Within HSE06+D3, C5H10N2O7P2 in P-1 (at 6 GPa) is found to have a theoretical smallest direct gap of 6.220 eV.
Within B1WC, PbC2O4 in C2/c is found to have a theoretical smallest direct gap of 4.215 eV.
Within SCAN+rVV10, rhombohedral ordered Sc2Se1.5Te1.5 in R-3m (biaxially strained by +1.5% in the (0001) plane, cell otherwise fixed) is found to have a theoretical smallest direct gap of 1.412 eV.
Within HSE06, trigonal Ru2SrS6 in P-31m is found to have a theoretical smallest direct gap of 1.343 eV and a median energy of the optical transitions of 3.609 eV.
Within r²SCAN+rVV10, rhombohedral LuCsCl2Br2 in R3m is found to have a theoretical smallest direct gap of 4.895 eV.
cubic xenon in Im-3m ([001], [110] shear strain component = +1.2%) was studied in DSH, where its theoretical smallest direct gap equals 10.28 eV. As measured, unstrained Xe (solid, Fm-3m) has a band gap of 9.28 eV (exciton absorption spectrum).
Within r²SCAN, tetragonal MnBeSe2 in I-42d is found to have a theoretical smallest direct gap of 2.838 eV.
SrCaSe4 in P4/nbm was studied in GW (G₀W₀@r²SCAN), where its theoretical smallest direct gap equals 2.722 eV and its median energy of the optical transitions equals 6.651 eV.
orthorhombic HRhS2 in Pmn2_1 (+0.8% isotropic strain within the (010) plane) was studied in sX-LDA, where its theoretical smallest direct gap equals 1.549 eV.
Within LAK, PbZn3Te4 in R3m is found to have a theoretical smallest direct gap of 1.529 eV.
Within PBEsol, hexagonal CuCsSe in P6_3/mmc is found to have a theoretical smallest direct gap of 0.328 eV.
rhombohedral ordered Cd0.375Hg0.125Zn0.5S in R3m was studied in PBEsol, where its theoretical smallest direct gap equals 0.697 eV.